Ti<sub>2</sub>MnPtC (P4/mmm, no. 123) was studied in r2SCAN meta-GGA, where its largest sphere-integrated spin magnetic moment equals 2.90 μB.

NaCSO<sub>3</sub>Cl<sub>3</sub>·H<sub>2</sub>O (P2<sub>1</sub>/c, no. 14) was studied in r2SCAN+rVV10, where its density of states effective mass of holes equals 14 mₑ, its hole effective density of states (Nv) at 300 K equals 1.3e+21 per cm³ and its splitting of the top two valence bands equals 0.00 eV.